With PBE0-D3(BJ)/SMD//B3LYP-D4 with 12 explicit outer waters, we obtain for TaF4(OH)(H2O) + HF = TaF5(H2O)2 (aqueous) (remark: not checked against measurements, and ωB97M-V/SMD's mean absolute error on binding constants is 1.8 log units) a log_10 K (25 °C) of -2.5.
Calculations on the reaction [PtCl3(OH)(H2O)2] + Cl⁻ + H⁺ ⇌ [PtCl4(H2O)2] + H2O in aqueous solution with ωB97M-V/SMD//B3LYP-D4 with 12 explicit outer waters (remark: not checked against measurements, and ωB97M-V/SMD's mean absolute error on binding constants is 1.8 log units) yield a log_10 K (25 °C) of 3.8 and a standard reaction free energy ΔG° at 25 °C of -21.6 kJ/mol.
With PBE0-D3(BJ)/SMD//B3LYP-D4 with no outer waters and a literature proton hydration energy, we obtain for [NbO(OH)3(H2O)2](aq) + HSO4⁻(aq) + H⁺(aq) ⇌ [Nb(SO4)(OH)3(H2O)2](aq) + H2O (ligand, in any protonation state: sulfate) (remark: not checked against measurements, and ωB97M-V/SMD's mean absolute error on binding constants is 8.1 log units) a log_10 K (25 °C) of 4.5.
With PBE0-D3(BJ)/SMD//B3LYP-D4 with 12 explicit outer waters, we obtain for the aqueous equilibrium [Hf(OH)2(H2O)6]²⁺ + HSO4⁻ + H⁺ ⇌ [Hf(SO4)(H2O)7]²⁺ + H2O (ligand, in any protonation state: sulfate) (remark: not checked against measurements, and ωB97M-V/SMD's mean absolute error on binding constants is 1.8 log units) a log_10 K (25 °C) of 8.1.
With ωB97M-V/C-PCM//B3LYP-D4 with no outer waters, we obtain for the aqueous equilibrium [Hf(OH)6]²⁻ + C2H5NO2 ⇌ [Hf(C2H4NO2)(OH)5]²⁻ + H2O (ligand, in any protonation state: glycinate) (remark: not checked against measurements, and ωB97M-V/SMD's mean absolute error on binding constants is 8.1 log units) a log_10 K (25 °C) of 7.3.
Calculations on the reaction of [Hf(HO2)(OH)3(H2O)2] with H2O2 in water to give [Hf(HO2)2(OH)2(H2O)2] and H2O (ligand, in any protonation state: peroxide) with DLPNO-CCSD(T)/CBS//B3LYP-D4 plus ωB97M-V/SMD solvation with no outer waters (remark: not checked against measurements, and ωB97M-V/SMD's mean absolute error on binding constants is 8.1 log units) yield a log_10 K (25 °C) of -0.9.
With LC-ωPBE-D3(BJ)/SMD//B3LYP-D4 with no outer waters, we obtain for the aqueous equilibrium [Sb(OH)3] + C2H2O4 ⇌ [Sb(C2O4)(OH)(H2O)] + H2O (ligand, in any protonation state: oxalate) (remark: not checked against measurements, and ωB97M-V/SMD's mean absolute error on binding constants is 8.1 log units) a log_10 K (25 °C) of 5.3.
With r2SCAN-D4/SMD//B3LYP-D4 with no outer waters, we obtain for the reaction of [Ti(OH)4(H2O)2] with H4SiO4 in water to give [Ti(H3SiO4)(OH)3(H2O)2] and H2O (ligand, in any protonation state: silicate) (remark: not checked against measurements, and ωB97M-V/SMD's mean absolute error on binding constants is 8.1 log units) a log_10 K (25 °C) of 4.0.
With ωB97M-V/SMD//B3LYP-D4 with 12 explicit outer waters, we obtain for the reaction of [Sn(OH)4(H2O)2] with H3PO4 in water to give [Sn(H2PO4)(OH)3(H2O)2] and H2O (ligand, in any protonation state: phosphate) (remark: not checked against measurements, and ωB97M-V/SMD's mean absolute error on binding constants is 1.8 log units) a log_10 K (25 °C) of 3.8 and a standard reaction free energy ΔG° at 25 °C of -21.6 kJ/mol.
Calculations on the reaction of [TaO(OH)3(H2O)2] with C7H6O2 in water to give [Ta(C7H5O2)(OH)4(H2O)] and H2O (ligand, in any protonation state: benzoate) with ωB97M-V/C-PCM//B3LYP-D4 with no outer waters (remark: not checked against measurements, and ωB97M-V/SMD's mean absolute error on binding constants is 8.1 log units) yield a log_10 K (25 °C) of 7.2.
With ωB97M-V/SMD//B3LYP-D4 with 12 explicit outer waters plus a DLPNO-CCSD(T) correction found without them, we obtain for the reaction of [Hf(OH)2(H2O)6]²⁺ with H4SiO4 in water to give [Hf(H3SiO4)(OH)(H2O)5]²⁺ and 2 H2O (ligand, in any protonation state: silicate) (remark: not checked against measurements, and ωB97M-V/SMD's mean absolute error on binding constants is 1.8 log units) a log_10 K (25 °C) of 3.4.
Calculations on [TiO(OH)4]2- + H4SiO4 = [Ti(H3SiO4)(OH)5]2- (aqueous) (ligand, in any protonation state: silicate) with PBE0-D3(BJ)/SMD//B3LYP-D4 with 12 explicit outer waters (remark: not checked against measurements, and ωB97M-V/SMD's mean absolute error on binding constants is 1.8 log units) yield a log_10 K (25 °C) of 3.2.
With DLPNO-CCSD(T)/CBS//B3LYP-D4 plus ωB97M-V/SMD solvation with no outer waters and a literature proton hydration energy, we obtain for the reaction [Ge(OH)4] + Cl⁻ + H⁺ ⇌ [GeCl(OH)3] + H2O in aqueous solution (remark: not checked against measurements, and ωB97M-V/SMD's mean absolute error on binding constants is 8.1 log units) a log_10 K (25 °C) of 5.8.
With r2SCAN-D4/SMD//B3LYP-D4 with 12 explicit outer waters, we obtain for the uptake of one C6H5NO2 molecule by [TaO(OH)3(H2O)2](aq) to produce [TaO(C6H4NO2)(OH)2(H2O)](aq) with loss of 2 H2O (ligand, in any protonation state: picolinate) (remark: not checked against measurements, and ωB97M-V/SMD's mean absolute error on binding constants is 1.8 log units) a log_10 K (25 °C) of 4.3.
Calculations on the aqueous equilibrium [Hf(OH)2(H2O)6]²⁺ + C2H8O7P2 ⇌ [Hf(C2H6O7P2)(H2O)6]²⁺ + 2 H2O (ligand, in any protonation state: 1-hydroxyethane-1,1-diphosphonate) with r2SCAN-D4/SMD//B3LYP-D4 with 12 explicit outer waters (remark: not checked against measurements, and ωB97M-V/SMD's mean absolute error on binding constants is 1.8 log units) yield a log_10 K (25 °C) of 9.7.
With PBE0-D3(BJ)/SMD//B3LYP-D4 with no outer waters, we obtain for the reaction [MoO3(OH)]⁻ + H4SiO4 ⇌ [MoO3(H3SiO4)]⁻ + H2O in aqueous solution (ligand, in any protonation state: silicate) (remark: not checked against measurements, and ωB97M-V/SMD's mean absolute error on binding constants is 8.1 log units) a log_10 K (25 °C) of 1.0.